WC predicts that CsNaHgTe2 [I-4m2] has a formation energy of -0.7 eV per atom.
r2SCAN predicts that monoclinic NaAlSe2O8 [C2/m] has a formation energy of -1.5 eV per atom.
mBEEF gives tetragonal Cs4RbCuO2S [P4/mmm] a formation energy of -1.2 eV per atom.
HSE06 gives rhombohedral FrNS3 [R3m] a formation energy of 0.0 eV per atom.